Calculated properties

We ran GGA-PBEsol on the (100) face of LaMnAs (#129) (10.0 Å film) and found that its workfunction is 2.66 eV.
When the (11-20) surface of ZrNbN2 (P-6m2) (9.1 Å film) is calculated with PW91, the workfunction is 3.81 eV.
We ran GGA-PBE on the (100) face of BaS2 (#65) (10.8 Å film) and found that its workfunction is 3.28 eV.
When neutral antisite S on the Nb sublattice in a sheet of NbS2 (36-atom cell) is calculated with r²SCAN, the workfunction is 6.13 eV.
We ran GGA-PBE on the (10-11) face of NbCo6Ge6 (#191) (7.5 Å film) and found that its workfunction is 4.77 eV.
When the (100) surface of CsVAs2Te7 (C2) (10.6 Å film) is calculated with GGA-PBE, the workfunction is 4.42 eV.
When the (11-20) face of CoNiSi4 (#166) (5.7 Å film) is calculated with GGA-PBE, the workfunction is 4.70 eV.
We ran GGA-PBE on the (110) surface of NiSi2 (Fm-3m) (3.8 Å film) and found that its workfunction is 4.39 eV. Experimentally, NiSi2 (Fm-3m) has a work function of 5.03 eV.
When the (10-10) face of Zr3C2N (#162) (14.6 Å film) is calculated with r²SCAN, the workfunction is 3.35 eV.
When the (001) face of Nb (13.2 Å film) is calculated with rev-vdW-DF2, the workfunction is 3.75 eV. As measured, it has a work function of 4.02 eV (bcc, single crystal, (001) face).
When a P substitutional on Se (site 3 of 3) in a sheet of ordered Sb2Se1.5Te1.5 (1 in 6) is calculated with DFT-LDA (remark: doubtful), the workfunction is 5.17 eV.
We ran DFT-LDA on Se on a lattice site in a sheet of As (under +2% of biaxial strain in its plane, 1 in 32) and found that its workfunction is 4.14 eV.
When the (010) face of Sc4AlGaN6 (#12) (4.6 Å film) is calculated with vdW-DF-cx, the workfunction is 2.85 eV.
We ran GGA-PBE on the (11-20) face of CrN (#187) (4.0 Å film) (remark: doubtful) and found that its workfunction is 4.31 eV.
We ran DFT-LDA on the (100) face of RuNi (#12) (8.3 Å film) and found that its workfunction is 5.37 eV.
We ran WC on a sheet of ZrTe2 (P-3m1) (3 layers) and found that its workfunction is 4.98 eV.